First-principles data

Calculations on MgNb2O4 (space group Pbcm) with r²SCAN yield a Nb 4d electron count per atom (filled states) of 3.3, an occupied Nb 4d band centre relative to the VBM of -3.85 eV, an O 2p electron count per atom (filled states) of 5.0 and an occupied O 2p band centre relative to the VBM of -5.68 eV. With r²SCAN, we obtain for AgCu3 (space group P4/nmm) a Cu 3d electron count per atom (filled states) of 9.8, a mean energy of the filled copper 3d states measured from the Fermi level of -2.84 eV, an Ag 4d electron count per atom (filled states) of 9.8 and a mean energy of the filled silver 4d states measured from the Fermi level of -5.22 eV. With r2SCAN+rVV10, we obtain for Na6Se7Si2 (space group C2/c) a Si 3p electron count per atom (filled states) of 2.3, a Se 4p electron count per atom (filled states) of 4.9 and an occupied Se 4p band centre relative to the VBM of -1.56 eV. Calculations on As3GeRh6Sr (space group P-6m2) with r²SCAN yield an As 4s electron count per atom (filled states) of 1.6, a mean energy of the filled arsenic 4s states measured from the Fermi level of -12.12 eV, an As 4p electron count per atom (filled states) of 3.5 and a mean energy of the filled arsenic 4p states measured from the Fermi level of -4.63 eV.